Computed values

Formula & Method & d$_{reactant}$(Zn-C), leaving ligand [Å] & Total Wiberg-Mayer bond order to the dissociating ligand & Compliance-based force constant of the bond that breaks [N/m] & Bader charge of the leaving ligand in the reactant [e] & Electronic dissociation energy to unrelaxed fragments [kJ/mol] \\
\hline
gas-phase reaction ZnH(iBu) → ZnH + iBu & PBE0-D3(BJ) & 1.944 & 0.50 & 214 & -0.39 & 329 \\